Simulation summary

crystal & space group & case & theory & remark & result \\
\hline
CuIn2Al3O8 & Cm & -1% biaxial strain in the (001) plane & MACE-MPA-0 (machine-learned potential) & - & cell volume per atom 11.3 Å^3/atom \\
ordered W$_{0.75}$Mo$_{0.25}$O$_3$ & Pmm2, orthorhombic & (001)-plane biaxial strain: -0.8% & GGA-PBE & doubtful & conduction-band effective mass 0.25 m_e \\